{"formula": "bare GaN(10-10)", "case": "surface Ga atom (bonded to 3 N, and to Cl of the adsorbate; 0.1 Å below the adsorbate-free surface's top heavy atom) beside reacted SiH2Cl2 (split into ClH2Si (on Ga and N) and Cl (on Ga)), coverage 1.01 per nm²", "xc": "HSE06 ΔSCF on r2SCAN+rVV10 geometries", "remark": "its lab check passed, but had no case like this; its calibration, in a metal, may not carry over; other products may be lower", "Ga 2p3/2 XPS peak position on a binding-energy scale zeroed at the adsorbate-free surface's vacuum level and calibrated with one measured line [eV]": 1121.99}
{"formula": "tantalum nitride (TaN)", "sg": "P-6m2, hexagonal", "case": "WC-type structure, in shear on (10-10) along [-12-10], other stresses relaxed", "xc": "r2SCAN meta-GGA", "E_strain at shear strain γ = 21% [meV atom⁻¹]": 330.3, "E_strain at shear strain γ = 24.5% [meV atom⁻¹]": 432.2, "E_strain at shear strain γ = 28% [meV atom⁻¹]": 538.6, "E_strain at shear strain γ = 31.5% [meV atom⁻¹]": 644.6}
{"formula": "otherwise bare Si0.5Ge0.5(001)-2×1 surface, biaxially strained by −2.0% to match the in-plane lattice of Si", "case": "reaction SiCl2* → SiCl* + Cl* (decomposition of an adsorbed fragment; the group's Cl moves to a surface Si atom that is two bonds from its site) bridging the two atoms of one dimer (Si and Si), 2.36 nm² cell", "xc": "r2SCAN+rVV10", "remark": "one random arrangement of the alloy", "d(Cl-Si) of the new bond, product [angstrom]": 2.09}
{"formula": "otherwise H-covered Si(001)-2×1", "case": "reaction Ge2H6(g) → GeH3* + GeH3* (dissociative adsorption; GeH3 goes to the Si atom and GeH3 to the As atom) at the two atoms of one dimer (bare Si and bare As), 2.36 nm² cell", "xc": "HSE06-D3(BJ)//r2SCAN+rVV10", "remark": "r2SCAN+rVV10 missed its lab check on barriers", "activation energy from the adsorbed state [eV]": 0.70, "TS energy vs. separated reactants [eV]": 0.06, "max(E_j − E_i) over all states i and later states j of the reaction path [eV]": 0.70}
{"formula": "gaseous ZrCl(OiPr)", "case": "name: chloro(isopropoxo)zirconium", "xc": "ωB97M-V//ωB97X-D3(BJ)", "remark": "not checked against measurements; a ground state's spin is unsure", "electron affinity E(optimized neutral) − E(optimized anion) [eV]": 1.14}
{"formula": "bare RuAl(110)", "case": "surface Ru atom (bonded to H, 6 Al and 4 Ru, and to C of the adsorbate; 0.1 Å above the adsorbate-free surface's top heavy atom; one of 2 alike) beside reacted GaEt3 (split into C2H5Ga (on Al and Ru) and 2 × C2H5 (on Ru)), coverage 1.00 per nm²", "xc": "PBEsol ΔSCF on r2SCAN+rVV10 geometries", "remark": "its lab check passed, but had no case like this; its calibration, in a metal, may not carry over; other products may be lower", "Ru 3d5/2 XPS peak position on a Fermi-referenced binding-energy scale calibrated with one measured line [eV]": 278.75}
{"formula": "bare ruthenium(0001)", "case": "reaction [C3H8N]* + HfCl4 → Cl* + [C3H8N]HfCl3* at a full inhibitor layer of trimethylamine (bound by NMe3 → C3H8N* + ½ H2; 3.2 per nm²), 1.57 nm² cell", "xc": "r2SCAN+rVV10", "net Bader charge of the reacting Ru atom at the TS [e]": 0.01, "net Bader charge of the reacting N atom at the TS [e]": -1.12, "net Bader charge of the reacting Hf atom at the TS [e]": 2.13, "net Bader charge of the reacting Cl atom at the TS [e]": -0.60}
{"formula": "hydroxyl-covered monoclinic HfO2(-111) with OH densities of 2.3 nm⁻² (terminal) and 2.3 nm⁻² (bridging)", "case": "Cl atom (bonded to Zr, and to Hf of the surface; one of 2 alike) of intact adsorbed ZrCl4, coverage 0.76 per nm²", "xc": "r2SCAN ΔSCF on r2SCAN+rVV10 geometries", "remark": "not checked against measurements; at best metastable, as a reacted form is lower; a bond of the surface opens", "Cl 2p3/2 core-electron binding energy shift (ΔCEBE) relative to Cl bound to Zr in an isolated ZrCl4 molecule [eV]": -2.31, "initial-state part of BE(Cl 2p3/2) − BE(2p3/2 of Zr-bonded Cl in ZrCl4 gas) [eV]": -1.07, "final-state contribution to the Cl 2p3/2 core-level shift relative to Cl bonded to Zr in gas-phase ZrCl4 [eV]": -1.24}
{"formula": "Si at the Ir(111)/TaN(0001) coincidence interface with Ta-terminated WC-type TaN", "case": "one solute atom per 1.02 nm², matched at 16:13 surface cells, rotated by 13.9°, TaN strained by 2.7% and 2.7%", "xc": "GGA-PBEsol", "remark": "the same calculation in r2SCAN missed its lab check; an idealized interface, with no sites tried inside the TaN; the conductor would break within itself first", "Rice-Wang strengthening energy per solute atom (positive = strengthening, negative = embrittling), solute remaining on the Ir surface [eV]": -0.79}
{"formula": "the gas-phase reaction TaCl3(NMe2)2 → TaCl2(NMe2)2 + Cl", "xc": "PBE0-D3(BJ)", "bond dissociation energy at 298 K (as an enthalpy) [kJ mol⁻¹]": 371.6, "reaction entropy change at 298 K, 1 bar [J/(mol K)]": 133}
{"formula": "C", "sg": "Fd-3m", "case": "Mn on C's site, with the pure elements as reservoirs", "xc": "rev-vdW-DF2 with HSE06 band edges", "remark": "not converged with the cell's size; not checked against measurements", "formation energy ΔE_f with the Fermi level at the center of the bandgap [eV]": 7.00, "thermodynamically stable charge state at E_F = E_VBM + E_g/2 [e]": 0.00}
{"formula": "atomic argon (one atom) on a freestanding monolayer h-BN nanosheet with a single B-site vacancy", "xc": "rev-vdW-DF2 on r2SCAN+rVV10 geometries", "remark": "r2SCAN+rVV10 missed its lab check on the few such cases measured; partly strain, at r2SCAN+rVV10's lattice constant", "permeation transition-state energy relative to the gas phase [eV]": 5.12, "penetration barrier relative to the physisorption minimum [eV]": 5.22}
{"formula": "hexagonal boron nitride", "case": "point defect As(N), with the pure elements as reservoirs", "xc": "HSE06 hybrid DFT", "remark": "not checked against measurements", "formation energy ΔE_f with the Fermi level at the center of the bandgap [eV]": 6.79, "thermodynamically stable charge state at E_F = E_VBM + E_g/2 [e]": 0.00, "defect formation energy at the valence band maximum (q = +1) [eV]": 6.19, "defect formation energy at the valence band maximum (q = 0) [eV]": 6.79, "defect formation energy at the valence band maximum (q = -1) [eV]": 11.77}
{"formula": "AlN in the flat-layer P6_3/mmc-type hexagonal structure (planarity imposed), 25% of cation sites occupied by Sc", "case": "clamped to the wurtzite phase's (0001) plane at -1% biaxial strain, one quasi-random Al36Sc12N48 cell", "xc": "DFT-LDA", "remark": "the same calculation in HSE06 missed its lab check", "calculated energy band gap (counting any defect levels) [eV]": 1.53}
{"formula": "an adlayer of NO on Mo(321)", "case": "1.11 nm² cell", "xc": "optB88-vdW//rev-vdW-DF2", "remark": "lies above a mixture of thinner and denser layers in rev-vdW-DF2", "E_ads per adsorbate at 6.3 nm⁻² (average, negative = bound) [eV]": -3.51, "E_ads per adsorbate at 12.6 nm⁻² (average, negative = bound) [eV]": -3.07}
{"formula": "Cu_Si defect 2.1 Å beneath the Sc-terminated (010) surface of ScSi", "case": "axes c < a < b", "xc": "BEEF-vdW on rescaled rev-vdW-DF2 geometries", "remark": "the same calculation in rev-vdW-DF2 missed its lab check on pure metals; run without spin, though it may be magnetic", "substitution energy of Cu for Si relative to bulk Cu and bulk Si [eV]": 1.08}
{"formula": "amorphous 2:1:2 indium-gallium-zinc oxide", "case": "O atom (bonded to 3 In; 2.94 Å from the defect) at interstitial H (charge -1; as H on metal; nearest metals Zn at 1.6 Å, Ga at 1.8 Å, In at 3.0 Å, Zn at 3.5 Å and In at 3.5 Å)", "xc": "r2SCAN meta-GGA", "remark": "not checked against measurements; a learned potential made the glass; usually not the lowest form at this charge; includes a lasting rearrangement of the glass; without the cell's charged background, about 0.2 eV higher per unit of positive charge; with the core hole its sign may differ", "O 1s binding energy shift in the initial-state approximation, relative to the O mean in the pristine film [eV]": -0.31, "ΔE_B(O 1s, initial state) with respect to the same site in the defect-free cell [eV]": 0.07}
{"formula": "scandium trialuminide (Al3Sc)", "sg": "Pm-3m, cubic", "case": "Ta substituting for Al at the (111) superlattice intrinsic stacking fault (SISF), with a shift of 1/3[-1-12]", "xc": "PBEsol on r2SCAN geometries", "remark": "not checked against measurements", "ΔE_seg (site adjacent to the fault plane, nearest position, negative = segregation favored) [eV]": -0.173, "E_seg at the most stable site near the fault, negative for binding [eV]": -0.171}
{"formula": "gas-phase abstraction from MoO2F2 by atomic hydrogen to form MoO2F and HF", "xc": "transition-state theory with Eckart tunneling on PW6B95-D3(BJ)//ωB97X-D3(BJ)", "remark": "not checked against measurements", "log₁₀ of the rate coefficient in cm³ molecule⁻¹ s⁻¹ at 100 °C in the high-pressure limit": -18.3, "log₁₀ of the rate coefficient in cm³ molecule⁻¹ s⁻¹ at 200 °C in the high-pressure limit": -16.7, "log₁₀ of the rate coefficient in cm³ molecule⁻¹ s⁻¹ at 300 °C in the high-pressure limit": -15.6, "log₁₀ of the rate coefficient in cm³ molecule⁻¹ s⁻¹ at 400 °C in the high-pressure limit": -14.8}
{"formula": "aqueous SiF3-SnH3 + OH⁻ reaction (Si–Sn cleavage, SiGeSn cluster model)", "case": "3 further explicit waters, etchant at 1 mol/L, associative path", "xc": "PBE0-D3(BJ)/SMD//B3LYP-D4", "remark": "this method missed its lab check; rough, as its top isn't a saddle", "Gibbs free energy barrier at 25 °C (largest rise from the reactants or any preceding minimum) [kJ mol⁻¹]": 37.8, "log₁₀(k_TST/s⁻¹) per bond (25 °C, [etchant] = 1 M)": 6.2}
{"formula": "the gas-phase reaction AsMe3 + H2O → AsMe2(OH) + CH4", "xc": "PBE0-D3(BJ)", "remark": "not checked against measurements; the barrier from the reactants' complex may be much higher", "enthalpy of activation at 298 K (one step, relative to separated reactants) [kJ mol⁻¹]": 239.5, "entropy of the transition state relative to the separated reactants at 298 K and 1 bar, single step [J/(mol K)]": -137}
{"formula": "isolated neutral Ti–Ag atom pair", "case": "lowest electronic state found, classical scattering by the repulsive part of the potential, by centre-of-mass energy", "xc": "scalar-relativistic MP2", "remark": "not checked against measurements; less sure, as one determinant describes the pair poorly", "transport cross-section σ_tr at E = 100 eV [Å²]": 4.00, "transport cross-section σ_tr at E = 300 eV [Å²]": 2.49, "transport cross-section σ_tr at E = 1000 eV [Å²]": 1.38, "transport cross-section σ_tr at E = 3000 eV [Å²]": 0.710}
{"formula": "diamond cubic Si", "sg": "Fd-3m", "case": "interstitial H, charge 0, spin 1/2, about D3d symmetry, nucleus: Si with 4 Si at 2.35 to 2.36 Å, 4.15 Å from the atom with the most spin, mean of 6 alike", "xc": "HSE06 hybrid DFT", "remark": "this charge is never the stable one; probably depends on the cell's size", "net unpaired spin inside the atomic Voronoi polyhedron [electrons]": 0.003, "integrated s spin density inside the atomic PAW sphere [electrons]": 0.001}
{"formula": "aqueous cleavage of the Ti-N bond of Ti(OH)3-NHTi(OH)3 (a cluster model of the oxidised surface of a nitride of Ti) by water (helped by NH3)", "case": "3 further explicit waters, etchant at 1 mol/L, hydrolysis", "xc": "ωB97M-V/SMD//B3LYP-D4", "remark": "this method missed its lab check; includes the metal's uptake of water; the metal may hold too few waters; forms with a further bridge, which can be much lower, were left out", "electronic energy of the pre-reaction complex with respect to the separated reactants [kJ mol⁻¹]": -121.3, "classical barrier height for Ti–N bond rupture relative to separated reactants [kJ mol⁻¹]": -81.5, "E_elec(PC) rel. to isolated reactants [kJ mol⁻¹]": -171.1}